Compound; Symmetry; Case; Theory; D(E) averaged from about 0.2 eV below to about 0.2 eV above EF [states/eV per atom]
SnGe₄Pb; Imm2; pressurized to 3 GPa; HSE06; 0.062
W₅Au; Cmmm; -; HSE06; 0.344
Hf2TiAlC4; Pmmm; -; vdW-DF-C09; 0.326
HfPdCuGa2; I-4m2; -; BEEF-vdW; 0.670